DFT results

According to DFT-PBEsol, Mo₃Pb in Pm3̄n has a density of states within about 0.2 eV of the Fermi level of 0.643 states/eV per atom, a shear modulus (Hill average) of 91.44 GPa, a Young's modulus (Hill average) of 241.3 GPa, an elastic constant C11 of 381.2 GPa, an elastic constant C12 of 143.1 GPa and an elastic constant C44 of 76.57 GPa.
At the rMS-RPBEl level, Ta5Zr in Cmmm shows a density of states within about 0.2 eV of the Fermi level of 1.489 states/eV per atom.
At the BEEF-vdW level, AgCu in P63/mmc shows a density of states within about 0.2 eV of the Fermi level of 0.289 states/eV per atom and a mean Fermi velocity of 8.565 10⁵ m/s.
At the TM level, TiAl3-type Pt₃Ta shows a density of states within about 0.2 eV of the Fermi level of 0.378 states/eV per atom and a mean Fermi velocity of 5.410 10⁵ m/s.
According to AM05, AuBaSiZn₂ in I4mm has a density of states within about 0.2 eV of the Fermi level of 0.368 states/eV per atom.
According to DFT (r2SCAN), ordered Zr₀.₅Ti₀.₅MoSi₂ in Pm has a density of states within about 0.2 eV of the Fermi level of 0.488 states/eV per atom.
At the WC level, L12 CrNi₃ shows a density of states within about 0.2 eV of the Fermi level of 1.225 states/eV per atom, a mean Fermi velocity of 1.891 10⁵ m/s, a spin polarisation near the Fermi level of 71.28 % and a largest spin moment on one atom of 2.158 μB.
According to rev-vdW-DF2, CoNi₂Pt₂ in I4mm has a density of states within about 0.2 eV of the Fermi level of 1.377 states/eV per atom, a spin polarisation near the Fermi level of -56.67 % and a largest spin moment on one atom of 1.792 μB.
At the vdW-DF-C09 level, InV₃ in Pm3̄n shows a density of states within about 0.2 eV of the Fermi level of 1.936 states/eV per atom.
At the hybrid DFT (HSE06) level, In3AlN3Sb in P3m1 (on the lattice of In3AlN3As) shows a density of states within about 0.2 eV of the Fermi level of 0.128 states/eV per atom.
At the LAK level, GePd₃Pt₃Si₂ in P6̄ shows a density of states within about 0.2 eV of the Fermi level of 0.197 states/eV per atom.
According to DFT (LDA), ScSi₂Y in Amm2 (lattice fixed to that of YScGe₂) has a density of states within about 0.2 eV of the Fermi level of 0.618 states/eV per atom and a mean Fermi velocity of 3.763 10⁵ m/s.